Computed values

Q: What does r²SCAN give for Pt5Au (C2/m)?
A: The Pt 5d partial density of states at the Fermi level per eV per Pt atom is 1.57 and the Au 5d partial density of states at the Fermi level per eV per Au atom is 0.34.

Task: estimate the r²SCAN result for Al5Ga12Zn2 (C2/m).
Answer: Zn 3d partial density of states at the Fermi level per eV per Zn atom 0.014, Ga 4s partial density of states at the Fermi level per eV per Ga atom 0.10, Ga 4p partial density of states at the Fermi level per eV per Ga atom 0.26 and Al 3p partial density of states at the Fermi level per eV per Al atom 0.23

Q: What does r²SCAN give for Mn3NbHf2 (Amm2)?
A: The Hf 5d partial density of states at the Fermi level per eV per Hf atom is 0.84, the Nb 4d partial density of states at the Fermi level per eV per Nb atom is 0.67 and the Mn 3d partial density of states at the Fermi level per eV per Mn atom is 0.66.

Task: estimate the r2SCAN+rVV10 result for SnAg3Te4 (I-42m).
Answer: Ag 4d partial density of states at the Fermi level per eV per Ag atom 0.24, Sn 5s partial density of states at the Fermi level per eV per Sn atom 0.011, Sn 5p partial density of states at the Fermi level per eV per Sn atom 0.050, Te 5s partial density of states at the Fermi level per eV per Te atom 0.006 and Te 5p partial density of states at the Fermi level per eV per Te atom 0.80

Task: estimate the r²SCAN result for SnNi15Hf4 (P4/mmm).
Answer: Hf 5d partial density of states at the Fermi level per eV per Hf atom 0.046, Ni 3d partial density of states at the Fermi level per eV per Ni atom 0.065, Sn 5s partial density of states at the Fermi level per eV per Sn atom 0.017 and Sn 5p partial density of states at the Fermi level per eV per Sn atom 0.25

Task: estimate the r²SCAN result for AgMg4 (I4/mmm).
Answer: Ag 4d partial density of states at the Fermi level per eV per Ag atom 0.024

Q: What does r²SCAN give for Mo3V13 (Amm2)?
A: The V 3d partial density of states at the Fermi level per eV per V atom is 1.31 and the Mo 4d partial density of states at the Fermi level per eV per Mo atom is 0.54.

Task: estimate the r²SCAN result for InRh7 (Fm-3m).
Answer: Rh 4d partial density of states at the Fermi level per eV per Rh atom 0.98, In 5s partial density of states at the Fermi level per eV per In atom 0.092 and In 5p partial density of states at the Fermi level per eV per In atom 0.097

Task: estimate the r²SCAN result for Ti6RhBi2 (P-62m).
Answer: Ti 3d partial density of states at the Fermi level per eV per Ti atom 0.59, Rh 4d partial density of states at the Fermi level per eV per Rh atom 0.18, Bi 6s partial density of states at the Fermi level per eV per Bi atom 0.003 and Bi 6p partial density of states at the Fermi level per eV per Bi atom 0.038

Q: What does r2SCAN+rVV10 give for Nb4HfCo2Se12 (C2/m)?
A: The Co 3d partial density of states at the Fermi level per eV per Co atom is 0.13, the Hf 5d partial density of states at the Fermi level per eV per Hf atom is 0.46, the Nb 4d partial density of states at the Fermi level per eV per Nb atom is 0.35 and the Se 4p partial density of states at the Fermi level per eV per Se atom is 0.064.

Q: What does r²SCAN give for Ta2NbZn (P4/mmm)?
A: The Ta 5d partial density of states at the Fermi level per eV per Ta atom is 0.88, the Nb 4d partial density of states at the Fermi level per eV per Nb atom is 0.66 and the Zn 3d partial density of states at the Fermi level per eV per Zn atom is 0.019.

Q: What does r²SCAN give for Ga4Sr5 (C2/m)?
A: The Sr 4d partial density of states at the Fermi level per eV per Sr atom is 0.43, the Ga 4s partial density of states at the Fermi level per eV per Ga atom is 0.011 and the Ga 4p partial density of states at the Fermi level per eV per Ga atom is 0.68.

Q: What does r²SCAN give for Ga5Hf3 (Cmcm)?
A: The Hf 5d partial density of states at the Fermi level per eV per Hf atom is 0.59, the Ga 4s partial density of states at the Fermi level per eV per Ga atom is 0.018 and the Ga 4p partial density of states at the Fermi level per eV per Ga atom is 0.14.

Task: estimate the r²SCAN result for AuSr2 (Pnnm).
Answer: Sr 4d partial density of states at the Fermi level per eV per Sr atom 0.53 and Au 5d partial density of states at the Fermi level per eV per Au atom 0.018

Q: What does r²SCAN give for Ga3Ni2Sc (P6/mmm)?
A: The Sc 3d partial density of states at the Fermi level per eV per Sc atom is 0.58, the Ni 3d partial density of states at the Fermi level per eV per Ni atom is 0.49, the Ga 4s partial density of states at the Fermi level per eV per Ga atom is 0.018 and the Ga 4p partial density of states at the Fermi level per eV per Ga atom is 0.24.

Q: What does r²SCAN give for AgHf2C (Cmcm)?
A: The Hf 5d partial density of states at the Fermi level per eV per Hf atom is 0.73, the Ag 4d partial density of states at the Fermi level per eV per Ag atom is 0.052 and the C 2p partial density of states at the Fermi level per eV per C atom is 0.091.

Task: estimate the r²SCAN result for Ni12Mn3Si (P4/mmm).
Answer: Mn 3d partial density of states at the Fermi level per eV per Mn atom 0.19, Ni 3d partial density of states at the Fermi level per eV per Ni atom 0.53 and Si 3p partial density of states at the Fermi level per eV per Si atom 0.25

Q: What does r²SCAN give for Rh2CoSe2 (Ibam)?
A: The Co 3d partial density of states at the Fermi level per eV per Co atom is 0.56, the Rh 4d partial density of states at the Fermi level per eV per Rh atom is 0.57 and the Se 4p partial density of states at the Fermi level per eV per Se atom is 0.18.

Q: What does r²SCAN give for SnHf3B (Cmcm)?
A: The Hf 5d partial density of states at the Fermi level per eV per Hf atom is 0.62, the Sn 5s partial density of states at the Fermi level per eV per Sn atom is 0.011, the Sn 5p partial density of states at the Fermi level per eV per Sn atom is 0.15 and the B 2p partial density of states at the Fermi level per eV per B atom is 0.12.

Task: estimate the r²SCAN result for Zn3AuCa2Ge4 (P-4m2).
Answer: Ca 3d partial density of states at the Fermi level per eV per Ca atom 0.22, Au 5d partial density of states at the Fermi level per eV per Au atom 0.13, Zn 3d partial density of states at the Fermi level per eV per Zn atom 0.014, Ge 4s partial density of states at the Fermi level per eV per Ge atom 0.044 and Ge 4p partial density of states at the Fermi level per eV per Ge atom 0.38

Task: estimate the r²SCAN result for Ti4RhCu (Cmmm).
Answer: Ti 3d partial density of states at the Fermi level per eV per Ti atom 0.46, Rh 4d partial density of states at the Fermi level per eV per Rh atom 0.29 and Cu 3d partial density of states at the Fermi level per eV per Cu atom 0.082

Task: estimate the r²SCAN result for SrPd4In (F-43m).
Answer: Sr 4d partial density of states at the Fermi level per eV per Sr atom 0.16, Pd 4d partial density of states at the Fermi level per eV per Pd atom 0.49, In 5s partial density of states at the Fermi level per eV per In atom 0.080 and In 5p partial density of states at the Fermi level per eV per In atom 0.16

Task: estimate the r²SCAN result for fluorite-type Ga2Pt (Fm-3m).
Answer: Pt 5d partial density of states at the Fermi level per eV per Pt atom 0.22, Ga 4s partial density of states at the Fermi level per eV per Ga atom 0.065 and Ga 4p partial density of states at the Fermi level per eV per Ga atom 0.32

Task: estimate the r²SCAN result for BaPtGa3 (I4mm).
Answer: Ba 5d partial density of states at the Fermi level per eV per Ba atom 0.50, Pt 5d partial density of states at the Fermi level per eV per Pt atom 0.27, Ga 4s partial density of states at the Fermi level per eV per Ga atom 0.055 and Ga 4p partial density of states at the Fermi level per eV per Ga atom 0.40